Compound	Case	Functional	Maximum H–Al–O valence angle [degrees]
gaseous AlH3(OH2)⁺	doublet, cation of: aquatrihydridoaluminium	ωB97X-D3(BJ)	108